First-principles data

| Formula | Space group | System | Functional | Remark | Result |
|---|---|---|---|---|---|
| Ti₂SnPb₃O₉ | No. 99 | - | DFT-HSE06 | - | density 7.824 g/cm^3; average distance from each atom to its closest neighbor 2.011 Å; lattice constant a 3.832 Å; mean bond length between the Sn site and its 5 nearest neighbours 2.020 Å |
| AgCu₅Si | No. 123 | - | DFT-HSE06 | - | mean density of states in a window of roughly ±0.2 eV centred on E_F 0.245 states/eV per atom |
| Pt2Mo-type Ni₂V | - | - | PET-OMat-S (machine-learned potential) | - | formation energy -0.23 eV per atom |
| Cs2LiAuF6 | I4/mmm | +4.5% shear strain between [110] and [001] | DFT-r2SCAN | - | total energy per atom referenced to zero strain 1.931 meV atom⁻¹; shear component of the stress tensor 0.789 GPa |
| Co₅Si | No. 38 | - | MACE-MPA-0 (machine-learned potential) | - | mean atomic volume 10.7 A^3/atom |
| PbZnBa₂ | No. 225 | - | HSE12+SOC | - | lowest ω_opt(Γ) (< 0 if imaginary) 54.69 1/cm |
| CdZn4Se5 | R3m | - | DFT-r2SCAN | without LO-TO splitting | ω_max(Γ) 240 1/cm |
| BaMgLa2O5 | Immm | - | r2SCAN+D3(BJ)-ATM | - | harmonic mean of the directional hole effective masses 2.036 m0 |